First-principles data

crystal  symmetry  case  method  remark  result
Ru  Fm-3m  Li on Ru's site at the intrinsic stacking fault on (111)  r2SCAN (VASP)  -  V_rel (far from the fault) -0.4 Å^3
cubic Y2O3  Ia-3  interstitial Si, in the lowest form on its migration path  r2SCAN meta-GGA  an unsure charge correction; not checked against measurements  defect relaxation volume in charge state +4 at EF = E_VBM 21.8 Å^3; relaxation volume at charge +4, Fermi level at the bottom of the conduction band 39.2 Å^3
gallium arsenide (GaAs)  -  Mn_i, in the lowest-energy configuration along its migration path  r2SCAN meta-GGA  this method missed its lab check  defect relaxation volume in charge state +2 at EF = E_VBM 18.5 Å^3; relaxation volume at charge +2, Fermi level at the bottom of the conduction band 53.9 Å^3
aluminum nitride (AlN)  -  Mg_Al–V_N pair, most stable configuration of each charge state  HSE06 hybrid DFT  not checked against measurements  relaxation volume in charge state 0 2.7 Å^3; slope of the defect formation energy versus biaxial strain in the (001) plane (tensile positive) for charge state 0 -72 meV/%; minimum ∂E_form/∂ε over orientations, uniaxial tension along [100] with lateral relaxation, charge state 0 -28 meV/%; dE_f/dε for uniaxial stress ∥ [100] (ε > 0 in tension, q = 0, max. over orientations) -21 meV/%
monoclinic hafnia  -  F_O–H_i pair, most stable configuration of each charge state  HSE06 hybrid DFT  not checked against measurements  defect relaxation volume in charge state -2 at EF = E_VBM 5.4 Å^3; relaxation volume at charge -2, Fermi level at the bottom of the conduction band 5.3 Å^3; gradient of formation energy against tensile biaxial strain, (001) plane, charge -2, p-type limit (EF at VBM) -217 meV/%; formation energy change per unit tensile strain under [100] uniaxial stress, q = -2, EF at the valence band maximum -126 meV/%
wurtzite ZnO  P63mc  interstitial In, in the lowest form on its migration path  r2SCAN meta-GGA  depends on the cell's size; not checked against measurements  defect relaxation volume in charge state +3 at EF = E_VBM 26.4 Å^3; relaxation volume at charge +3, Fermi level at the bottom of the conduction band 31.4 Å^3
germanium (Ge)  -  S_i, in the lowest-energy configuration along its migration path  DD-r2SCAN  the same calculation in r2SCAN missed its lab check  relaxation volume in charge state 0 24.4 Å^3
theta-aluminum oxide  -  Si_Al–H_i pair, most stable configuration of each charge state  HSE06 hybrid DFT  the pair may not be bound; not checked against measurements  defect relaxation volume in charge state +2 at EF = E_VBM 1.4 Å^3; relaxation volume at charge +2, Fermi level at the bottom of the conduction band 16.0 Å^3; gradient of formation energy against tensile biaxial strain, (001) plane, charge +2, p-type limit (EF at VBM) -57 meV/%; formation energy change per unit tensile strain under [100] uniaxial stress, q = +2, EF at the valence band maximum -35 meV/%
tetragonal titanium aluminide (TiAl)  P4/mmm, no. 123  C_i, ground-state configuration, C adjacent to 2 Al and 4 Ti  r2SCAN meta-GGA  run without spin, though r2SCAN would give the crystal moments; rough, from a coarse k-mesh  relaxation volume 5.6 Å^3
monoclinic HZO (HfZrO4)  Pc, no. 7  Ti_Hf, ordered phase of the alloy, minimum-energy defect configuration at each q  r2SCAN meta-GGA  not checked against measurements  defect relaxation volume in charge state -2 at EF = E_VBM 3.2 Å^3; relaxation volume at charge -2, Fermi level at the bottom of the conduction band -1.0 Å^3
beta-gallium(III) oxide  C2/m, no. 12  Mo_Ga, most stable configuration of each charge state  r2SCAN meta-GGA  not checked against measurements  defect relaxation volume in charge state +2 at EF = E_VBM 4.3 Å^3; relaxation volume at charge +2, Fermi level at the bottom of the conduction band 18.7 Å^3
Si2N2O  Cmc21  interstitial H, in the lowest form on its migration path  r2SCAN meta-GGA  a rival form or path lies close; not checked against measurements  defect relaxation volume in charge state +1 at EF = E_VBM -4.1 Å^3; relaxation volume at charge +1, Fermi level at the bottom of the conduction band 6.6 Å^3
gallium nitride (GaN)  -  P_N–V_Ga pair, most stable configuration of each charge state  r2SCAN meta-GGA  not checked against measurements  defect relaxation volume in charge state -3 at EF = E_VBM 11.7 Å^3; relaxation volume at charge -3, Fermi level at the bottom of the conduction band -5.4 Å^3; gradient of formation energy against tensile biaxial strain, (001) plane, charge -3, p-type limit (EF at VBM) -119 meV/%; dE_f/dε for uniaxial stress ∥ [100] (ε > 0 in tension, q = -3, EF = E_VBM, min. over orientations) -58 meV/%; strain coefficient of the formation energy (tension positive) for uniaxial loading along [100] with free lateral relaxation, most positive over orientations, charge -3, Fermi level at EV -31 meV/%
cubic scandium trialuminide (Al3Sc)  Pm-3m, no. 221  off-center P on the Sc site  r2SCAN meta-GGA  -  relaxation volume V_rel calculated with a supercell of 216 lattice sites 4.3 Å^3; nearest defect atom–Al distance 2.38 Å; Δr(P), displacement of the defect atom from the site centre 1.07 Å; Bader charge of the P defect atom -2.54 e
monoclinic ZrO2  P21/c  Tc on Zr's site, in its lowest form at each charge  HSE06 hybrid DFT  not checked against measurements  defect relaxation volume in charge state -1 at EF = E_VBM -0.1 Å^3; relaxation volume at charge -1, Fermi level at the bottom of the conduction band 0.5 Å^3
bixbyite indium(III) oxide  Ia-3, no. 206  Si_In, most stable configuration of each charge state  HSE06 hybrid DFT  not checked against measurements  defect relaxation volume in charge state +1 at EF = E_VBM -15.8 Å^3; relaxation volume at charge +1, Fermi level at the bottom of the conduction band -9.8 Å^3; gradient of formation energy against tensile biaxial strain, (001) plane, charge +1, p-type limit (EF at VBM) 173 meV/%; dE_f/dε for uniaxial stress ∥ [110] (ε > 0 in tension, q = +1, EF = E_VBM, min. over orientations) 36 meV/%; strain coefficient of the formation energy (tension positive) for uniaxial loading along [110] with free lateral relaxation, most positive over orientations, charge +1, Fermi level at EV 81 meV/%
hexagonal silicon carbide (SiC)  P63mc, no. 186  C self-interstitial at the C-core basal 30° Shockley partial, 4H polytype, Burgers vector 1/3⟨1-100⟩, line along ⟨11-20⟩, glide plane (0001), core structure: glide set, with its core atoms paired along the line, one defect per 12.3 Å of line  r2SCAN meta-GGA  -  relaxation volume Ω_rel in the bulk for charge state 0 13.3 Å^3
wurtzite BeO  P63mc  vacancy of Be, in its lowest form at each charge  DD-r2SCAN  not checked against measurements  defect relaxation volume in charge state -1 at EF = E_VBM 3.6 Å^3; relaxation volume at charge -1, Fermi level at the bottom of the conduction band -4.6 Å^3; gradient of formation energy against tensile biaxial strain, (001) plane, charge -1, p-type limit (EF at VBM) -202 meV/%; formation energy change per unit tensile strain under [100] uniaxial stress, q = -1, EF at the valence band maximum -76 meV/%
Al3V  I4/mmm  interstitial V, D022 structure  r2SCAN meta-GGA  a host atom left its site as it relaxed  relaxation volume V_rel calculated with a supercell of 256 lattice sites 26.0 Å^3; nearest defect atom–V distance 1.72 Å
beta-silicon nitride  -  B_Si–V_N pair, most stable configuration of each charge state  HSE06 hybrid DFT  not checked against measurements  defect relaxation volume in charge state +2 at EF = E_VBM -0.1 Å^3; relaxation volume at charge +2, Fermi level at the bottom of the conduction band 4.4 Å^3; gradient of formation energy against tensile biaxial strain, (001) plane, charge +2, p-type limit (EF at VBM) -194 meV/%; dE_f/dε for uniaxial stress ∥ [100] (ε > 0 in tension, q = +2, EF = E_VBM, min. over orientations) -93 meV/%; strain coefficient of the formation energy (tension positive) for uniaxial loading along [100] with free lateral relaxation, most positive over orientations, charge +2, Fermi level at EV -6 meV/%
HfSi2  Cmcm  Cl on Si's site, the 4c Si site whose nearest neighbor is Si at 2.58 Å  r2SCAN meta-GGA  -  relaxation volume V_rel calculated with a supercell of 216 lattice sites 9.4 Å^3; nearest defect atom–Si distance 2.77 Å; Bader charge of the Cl defect atom -0.75 e
α-titanium  P63/mmc, no. 194  Re_Ti  RPBE  the same calculation in PBEsol missed its lab check  relaxation volume -4.3 Å^3; dE_f/dε for biaxial strain in the (001) plane, tension positive 21 meV/%; strain derivative of the defect formation energy for uniaxial stress along [100] (tensile strain positive), minimum over defect orientations -76 meV/%; dE_f/dε for uniaxial stress ∥ [100] (ε > 0 in tension, max. over orientations) 48 meV/%
silicon (Si)  -  Co_i, most stable configuration of each charge state  DD-r2SCAN  the spin is unsure  relaxation volume in charge state 0 5.7 Å^3; slope of the defect formation energy versus biaxial strain in the (001) plane (tensile positive) for charge state 0 -44 meV/%; strain derivative of the defect formation energy under uniaxial tension along [110], charge state 0 -21 meV/%
orthorhombic Al3Ni5  Cmmm, no. 65  Cl_Ni, Ni site at Wyckoff position 2a, cell with a < b  r2SCAN meta-GGA  -  relaxation volume V_rel calculated with a supercell of 192 lattice sites 10.6 Å^3; nearest defect atom–Ni distance 2.21 Å; Δr(Cl), displacement of the defect atom from the site centre 0.48 Å; Bader charge of the Cl defect atom -0.88 e